Simulation summary

InGaAl2Se6 in #146
functional: DFT-r2SCAN
directional harmonic mean hole mass ⟨1/m_h*⟩⁻¹: 0.510 m_0

BaSrPbHfO6 in #216
functional: DFT-PBEsol
remark: doubtful
directional harmonic mean hole mass ⟨1/m_h*⟩⁻¹: 1.213 m_0

WMoS4 in #8
functional: PBE+D3(BJ)
directional harmonic mean hole mass ⟨1/m_h*⟩⁻¹: 0.663 m_0

BN in #187, 2D form, 4 monolayers
functional: GLLB-SC
directional harmonic mean hole mass ⟨1/m_h*⟩⁻¹: 1.245 m_0

WMoSTe3 in Pm
functional: rev-vdW-DF2
directional harmonic mean hole mass ⟨1/m_h*⟩⁻¹: 2.833 m_0

Cd3HgSe3S in #6
functional: DFT-r2SCAN
directional harmonic mean hole mass ⟨1/m_h*⟩⁻¹: 0.181 m_0

GaAl3PSb3 in #38
functional: PBE+D4
remark: doubtful: the gap is so narrow that the bands may be inverted
directional harmonic mean hole mass ⟨1/m_h*⟩⁻¹: 0.165 m_0

Sn2S3Se in #8, 2D form, 2 monolayers
functional: PBE+D3(BJ)
remark: doubtful
directional harmonic mean hole mass ⟨1/m_h*⟩⁻¹: 0.456 m_0

In4AlP3As2 in R3m
functional: r2SCAN+rVV10
directional harmonic mean hole mass ⟨1/m_h*⟩⁻¹: 0.160 m_0

BaSrO2 in #123
functional: DFT-PBE
directional harmonic mean hole mass ⟨1/m_h*⟩⁻¹: 0.937 m_0
maximum phonon frequency at Γ (simulation cell): 277.9 1/cm

Hg2SO4 in #13
functional: rev-vdW-DF2
directional harmonic mean hole mass ⟨1/m_h*⟩⁻¹: 0.498 m_0

Sn2GeSeTe2 in P3m1
functional: DFT-r2SCAN
directional harmonic mean hole mass ⟨1/m_h*⟩⁻¹: 0.248 m_0

Al3Ga2P4Sb in #8
functional: MS2
directional harmonic mean hole mass ⟨1/m_h*⟩⁻¹: 0.355 m_0

cubic CsSrCl3 in Pm-3m
functional: DFT-PBEsol
remark: doubtful
directional harmonic mean hole mass ⟨1/m_h*⟩⁻¹: 2.025 m_0

Sn5ZnO6 in #25
functional: PBE+D3(BJ)
remark: doubtful: the gap is so narrow that the bands may be inverted
directional harmonic mean hole mass ⟨1/m_h*⟩⁻¹: 0.981 m_0

GaS in #166, 2D form, 1-layer-thick film
functional: PBE+D3(BJ)
directional harmonic mean hole mass ⟨1/m_h*⟩⁻¹: 3.699 m_0